First-principles data

| formula | symmetry | system | method | mean distance to the nearest neighbour [Å] | mean distance from the Au site to its 2 nearest neighbours [Å] |
|---|---|---|---|---|---|
| Ba2AuO2F | R-3m | on the lattice of Ba2AgO2F | r²SCAN | 2.340 | 2.009 |